Simulation summary

Task: estimate the r2SCAN meta-GGA result for CsCl-type LiAg in Pm-3m.
Answer: mass density 6.14 g/cm3, E_hull (compound itself excluded from the hull) 11 meV per atom, cohesive energy E_c 2.38 eV per atom and DOS at the Fermi level 0.28 per eV per atom
Experiment gives it a density of 5.99 g/cm³ (CsCl type).

Q: What does r2SCAN meta-GGA give for ScP₅ (scandium phosphide) in P2₁/m?
A: The mass density is 2.95 g/cm3 and the cohesive energy E_c is 4.03 eV per atom.